Simulation summary

At the LDA level, Sn2PbSi in #156 (under an applied pressure of 4.5 GPa) shows an average DOS within approximately ±0.2 eV of the Fermi level of 0.172 states/eV per atom.
According to r²SCAN, SrMgBiH in #129 (remark: without LO-TO splitting) has a highest-frequency Γ mode without LO–TO splitting of 787 cm-1.